At the r2SCAN+rVV10 level, melt-quenched amorphous Al₂O₃–La₂O₃–ZrO₂ (53.5 mol% Al₂O₃, 21.9 mol% La₂O₃, 24.6 mol% ZrO₂) (remark: a learned potential made the glass) shows a harmonic vibrational heat capacity per unit mass at 500 K of 0.623 kJ/(kg K) and a harmonic vibrational heat capacity per unit mass at 600 K of 0.649 kJ/(kg K).
At the r2SCAN+rVV10 level, melt-quenched amorphous C₉₃H₇ (ρ = 2.408 g/cm³) (remark: a learned potential made the glass) shows a harmonic vibrational heat capacity per unit mass at 500 K of 1.30 kJ/(kg K) and a harmonic vibrational heat capacity per unit mass at 600 K of 1.48 kJ/(kg K).
At the r²SCAN level, amorphous Fe70Si20P5Zr5 (remark: a learned potential made the glass) shows a harmonic vibrational heat capacity per unit mass at 500 K of 0.470 kJ/(kg K) and a harmonic vibrational heat capacity per unit mass at 600 K of 0.476 kJ/(kg K).
At the r2SCAN+rVV10 level, amorphous B44Ge36Si20 oxide (remark: a learned potential made the glass) shows a harmonic vibrational heat capacity per unit mass at 100 K of 0.260 kJ/(kg K), a harmonic vibrational heat capacity per unit mass at 150 K of 0.378 kJ/(kg K), a harmonic vibrational heat capacity per unit mass at 200 K of 0.478 kJ/(kg K), a harmonic vibrational heat capacity per unit mass at 250 K of 0.563 kJ/(kg K), a harmonic vibrational heat capacity per unit mass at 300 K of 0.636 kJ/(kg K) and a harmonic vibrational heat capacity per unit mass at 400 K of 0.748 kJ/(kg K).
According to r2SCAN+rVV10, melt-quenched amorphous Hf₀.₆₈Si₀.₃₂O₁.₄₁N₀.₄ (remark: a learned potential made the glass) has a harmonic vibrational heat capacity per unit mass at 100 K of 0.126 kJ/(kg K), a harmonic vibrational heat capacity per unit mass at 150 K of 0.187 kJ/(kg K), a harmonic vibrational heat capacity per unit mass at 200 K of 0.237 kJ/(kg K), a harmonic vibrational heat capacity per unit mass at 250 K of 0.277 kJ/(kg K), a harmonic vibrational heat capacity per unit mass at 300 K of 0.308 kJ/(kg K) and a harmonic vibrational heat capacity per unit mass at 400 K of 0.351 kJ/(kg K).
According to r2SCAN+rVV10, melt-quenched amorphous SiO₂–GeO₂–TiO₂–B₂O₃ (56.2 mol% SiO₂, 22.9 mol% GeO₂, 16.7 mol% TiO₂, 4.2 mol% B₂O₃) (remark: a learned potential made the glass; the cells have voids) has a harmonic vibrational heat capacity per unit mass at 500 K of 0.836 kJ/(kg K) and a harmonic vibrational heat capacity per unit mass at 600 K of 0.886 kJ/(kg K).
According to r2SCAN+rVV10, melt-quenched amorphous Ga₂O₃–In₂O₃–WO₃ (42 mol% Ga₂O₃, 26.1 mol% In₂O₃, 31.9 mol% WO₃) (remark: a learned potential made the glass) has a harmonic vibrational heat capacity per unit mass at 100 K of 0.174 kJ/(kg K), a harmonic vibrational heat capacity per unit mass at 150 K of 0.251 kJ/(kg K), a harmonic vibrational heat capacity per unit mass at 200 K of 0.310 kJ/(kg K), a harmonic vibrational heat capacity per unit mass at 250 K of 0.354 kJ/(kg K), a harmonic vibrational heat capacity per unit mass at 300 K of 0.388 kJ/(kg K) and a harmonic vibrational heat capacity per unit mass at 400 K of 0.432 kJ/(kg K).
At the r²SCAN level, a-Fe₆₁W₅B₃₄ (at.%) (remark: a learned potential made the glass) shows a harmonic vibrational heat capacity per unit mass at 100 K of 0.199 kJ/(kg K), a harmonic vibrational heat capacity per unit mass at 150 K of 0.295 kJ/(kg K), a harmonic vibrational heat capacity per unit mass at 200 K of 0.359 kJ/(kg K), a harmonic vibrational heat capacity per unit mass at 250 K of 0.403 kJ/(kg K), a harmonic vibrational heat capacity per unit mass at 300 K of 0.433 kJ/(kg K) and a harmonic vibrational heat capacity per unit mass at 400 K of 0.470 kJ/(kg K).
At the r2SCAN+rVV10 level, melt-quenched amorphous Si₅₆C₃₁O₆H₇ (at.%, ρ = 2.171 g/cm³) (remark: a learned potential made the glass) shows a harmonic vibrational heat capacity per unit mass at 100 K of 0.230 kJ/(kg K), a harmonic vibrational heat capacity per unit mass at 150 K of 0.403 kJ/(kg K), a harmonic vibrational heat capacity per unit mass at 200 K of 0.552 kJ/(kg K), a harmonic vibrational heat capacity per unit mass at 250 K of 0.675 kJ/(kg K), a harmonic vibrational heat capacity per unit mass at 300 K of 0.772 kJ/(kg K) and a harmonic vibrational heat capacity per unit mass at 400 K of 0.908 kJ/(kg K).
At the r2SCAN+rVV10 level, melt-quenched amorphous As₂₈Sb₃₂S₄₀ (at.%) (remark: a learned potential made the glass) shows a harmonic vibrational heat capacity per unit mass at 100 K of 0.221 kJ/(kg K), a harmonic vibrational heat capacity per unit mass at 150 K of 0.272 kJ/(kg K), a harmonic vibrational heat capacity per unit mass at 200 K of 0.298 kJ/(kg K), a harmonic vibrational heat capacity per unit mass at 250 K of 0.312 kJ/(kg K), a harmonic vibrational heat capacity per unit mass at 300 K of 0.321 kJ/(kg K) and a harmonic vibrational heat capacity per unit mass at 400 K of 0.330 kJ/(kg K).
According to r2SCAN+rVV10, melt-quenched amorphous SiO₂–Y₂O₃–La₂O₃ (89.5 mol% SiO₂, 7.2 mol% Y₂O₃, 3.3 mol% La₂O₃) (remark: a learned potential made the glass) has a harmonic vibrational heat capacity per unit mass at 500 K of 0.799 kJ/(kg K) and a harmonic vibrational heat capacity per unit mass at 600 K of 0.848 kJ/(kg K).
According to r²SCAN, melt-quenched amorphous W₈₀N₂₀ (remark: a learned potential made the glass) has a harmonic vibrational heat capacity per unit mass at 500 K of 0.158 kJ/(kg K) and a harmonic vibrational heat capacity per unit mass at 600 K of 0.161 kJ/(kg K).